Compound, Symmetry, Functional, Mass density [g/cm3], Energy relative to competing phases [meV atom⁻¹], Crystal binding energy relative to isolated atoms [eV atom⁻¹], Density of states at the Fermi energy [per eV per atom]
W2Ge, "P4/nmm, #129", r2SCAN, 15.78, 74, 6.53, 0.20